Calculated properties

AsH₃ adsorbate on the clean (110) surface of tungsten, 0.88 intact molecules per nm²; r2SCAN+rVV10 (remark: at best metastable, as a reacted form is lower in r2SCAN+rVV10); shortest bond from adsorbate As to surface W: 2.59 Å; largest change in As-H bond length on adsorption: -0.006 Å